First-principles data

When an isolated neutral Ti–Se atom pair (spin treatment: unrestricted, state: lowest found) is calculated with scalar-relativistic CCSD(T) (remark: unlike r2SCAN's), the net number of unpaired spins (1.4 Å apart) is 0.00, the net number of unpaired spins (1.5 Å apart) is 0.00, the net number of unpaired spins (1.6 Å apart) is 0.00 and the net number of unpaired spins (1.8 Å apart) is 0.00.

We ran B2GP-PLYP-D3(BJ)//ωB97X-D3(BJ) on the gas-phase dissociative electron attachment e⁻ + C6H6 → Ph⁻ + H (parent molecule: benzene) (remark: not checked against measurements) and found that its thermochemical threshold energy at 0 K is 3.71 eV.

We ran r2SCAN on an In atom (bonded to 5 O; to 6 O without the defect; 2.52 Å from the defect) at an O vacancy (charge +2; the missing O was bonded to 4 In; nearest metals In at 2.1 Å, In at 2.5 Å, In at 2.6 Å, In at 2.7 Å and Zn at 3.6 Å) in non-crystalline In–Ga–Zn oxide with [In]:[Ga]:[Zn] = 2:1:1 (remark: not checked against measurements; a learned potential made the glass; without the cell's charged background, about 0.2 eV higher per unit of positive charge; with the core hole its sign may differ) and found that its initial-state In 1s binding-energy shift (relative to its element's mean in the defect-free film) is -0.21 eV and its initial-state In 1s binding-energy shift (relative to the same atom without the defect) is 0.05 eV.

When Ga_{Si}-Na_{i} in diamond cubic silicon (Fd-3m, #227) (charge 0, atom: Si with 3 Si at 2.34 to 2.42 Å, 1 Ga at 2.47 Å and 1 Na at 2.76 Å, 2.5 Å from the defect) is calculated with PBEsol ΔSCF on r2SCAN geometries (remark: such values missed their lab check; one k-point can split like atoms by about 0.3 eV; the frozen core may make Si's shifts 10 to 20% too large), the core-level Si 2p binding-energy shift (relative to the perfect crystal) is -0.28 eV.

When a W_{Hf} center in baddeleyite-type hafnium oxide (overall spin moment 0 μB when the defect charge is +2, 1 μB when it is +1) is calculated with HISS (remark: this method missed its lab check), the transition level above valence band (+2/+1) is 3.12 eV and the transition level below conduction band (+2/+1) is 3.45 eV.

When Sn-substituted anatase TiO2 (1 Sn on Ti sites per 8 formula units) (monodomain P-42m phase under (101) epitaxial strain of 0%, referred to ideal anatase axes, fixed-strain response at 0 K) is calculated with LDA (remark: the same calculation in r2SCAN+rVV10 missed its lab check), the permittivity between fields of ±1 MV/cm (normal to the film) is 45.5, the polarization induced by 1 MV/cm (normal to the film, in the stiffer sense) is 3.92 μC/cm² and the energy density stored at 1 MV/cm (normal to the film, in the stiffer sense) is 1.93 J/cm³.

When the initial uptake of AsH3 with no inhibitor on bare Si(100), with buckled dimers (p(2×2)) versus dried amorphous SiO2, with strained, exposed Si and 1.4 free OH per nm² (precursor at 10 Pa) is calculated with transition-state theory on rev-vdW-DF2//r2SCAN+rVV10 (no better than guessing on published processes) (remark: this method missed its lab check on sticking probabilities; first steps on ideal surfaces, not a film's selectivity; one patch of a glass that a learned potential made; the limits are for a further step that takes 1 s or no time; the slab has a lower form; this approach missed its lab check on selectivity), the lower limit of log10 of the uptake rate on bare Si over that on dried SiO2 (400 °C) is 6.5, the lower limit of log10 of the uptake rate on bare Si over that on dried SiO2 (500 °C) is 3.8, the lower limit of log10 of the uptake rate on bare Si over that on dried SiO2 (600 °C) is 1.9, the upper limit of log10 of the uptake rate on bare Si over that on dried SiO2 (400 °C) is 8.2, the upper limit of log10 of the uptake rate on bare Si over that on dried SiO2 (500 °C) is 8.6 and the upper limit of log10 of the uptake rate on bare Si over that on dried SiO2 (600 °C) is 9.2.

When a free-standing (100) film of 4 cation layers cut from polar orthorhombic (Pca21) Hf0.5Zr0.5O2 (polar axis c, Hf and Zr in alternate planes, with 2 × (O replaced by 2 F) on each face per 26 Å² cell) is calculated with r2SCAN+rVV10 (remark: not checked against measurements), the mean bond length of F bound to 1 cation (at the polarization's negative face) is 1.89 Å, the mean Bader charge of F bound to 1 cation (at the polarization's negative face) is -0.65 e, the mean bond length of F bound to 2 cations (at the polarization's negative face) is 2.10 Å, the mean Bader charge of F bound to 2 cations (at the polarization's negative face) is -0.74 e, the mean bond length of O bound to 3 cations (at the polarization's negative face) is 2.12 Å and the mean Bader charge of O bound to 3 cations (at the polarization's negative face) is -1.33 e.

When gaseous Zr(SiMe3)Cl3 (name: trichloro(trimethylsilyl)zirconium) is calculated with binary-encounter-Bethe (BEB) theory on Hartree-Fock orbitals with an ωB97M-V threshold (remark: not checked against measurements; Hartree-Fock's electronic state may differ from DFT's), the total electron-impact ionization cross section at 70 eV is 24.7 Å², the total electron-impact ionization cross section at 100 eV is 23.8 Å², the total electron-impact ionization cross section at 200 eV is 18.5 Å², the total electron-impact ionization cross section at 500 eV is 10.7 Å² and the total electron-impact ionization cross section at 1000 eV is 6.41 Å².

We ran transition-state theory on r2SCAN+rVV10 on the reaction Mo(cht)(CO)2* + H2 → Mo(cht)(CO)2(H2) (which leaves the surface) on amorphous Al2O3 with 7.2 OH per nm², carrying the product of Mo(cht)(CO)3 → Mo(cht)(CO)2* + CO (1.11 nm² cell, gas at 10 Pa) (remark: not checked against measurements; one patch of a glass that a learned potential made; the slab has a lower form) and found that its log10 of the rate constant of desorption of the gaseous product in s⁻¹ (250 °C) is 9.1 and its log10 of the reaction probability per collision (250 °C) is -10.0.

We ran rev-vdW-DF2 on H adatom on Si/Ti-terminated Ti5Si3(0001) (remark: the program warned about an electronic state) and found that its shortest bond from adsorbate H to surface Ti is 1.95 Å.

We ran B2GP-PLYP-D3(BJ)//ωB97X-D3(BJ) on gaseous RhBr3 (name: rhodium tribromide) (remark: not checked against measurements; a ground state's spin is unsure; the ion may have a lower form) and found that its adiabatic ionization energy is 9.17 eV.